MnRh2In4 (#123) was studied in r2SCAN+rVV10, where its ΔH_f equals -0.38 eV per atom.

Rb3CrH6 (#225) was studied in r²SCAN, where its ΔH_f equals -0.28 eV per atom.

Within WC, Rb2CdGe (#63) (remark: doubtful: it includes the strain energy of another functional's geometry) is found to have a ΔH_f of -0.11 eV per atom.

Ba3LaAg4 (#123) was studied in GGA-PBEsol, where its ΔH_f equals -0.20 eV per atom.

Within GGA-PBEsol, Nb4W2Si3Ge (Imma) is found to have a ΔH_f of -0.49 eV per atom.

TaRuFeIn (#216) was studied in LAK, where its ΔH_f equals -0.03 eV per atom.

Within MACE-MPA-0 (machine-learned potential), HfCo4Zn2Ge (P4/mmm) is found to have a ΔH_f of -0.25 eV per atom.

Within PET-MAD-S 1.6+D3(BJ) (machine-learned potential), ordered Mg0.25Zn0.75Se (#215) is found to have a ΔH_f of -1.00 eV per atom.